Calculated properties

* Pb3HfNb2O9 (Cmmm), +2.4% isotropic strain within the (001) plane: DFT (PBEsol) volume 13.9 Å³/atom